Computed values

HSE06 run on rubidium zinc plutonium oxide (Rb₂ZnPu₃O₁₂) (No. 166) finished: calculated band gap = 2.65 eV
r²SCAN run on K2EuTa5O15 (Pbam) finished: magnetic moment = 0.26 μ_B/atom
r²SCAN run on MgAg2Zn (Fm-3m) finished: average volume of magnesium atoms by Bader partitioning = 5.8 Å³, average volume of silver atoms by Bader partitioning = 22.5 Å³, average volume of zinc atoms by Bader partitioning = 15.3 Å³
r²SCAN run on O₁₂P₄RbTm (No. 14) finished: mh at 3° to [100] = 20 mₑ, hole eff. mass (b direction) = 35 mₑ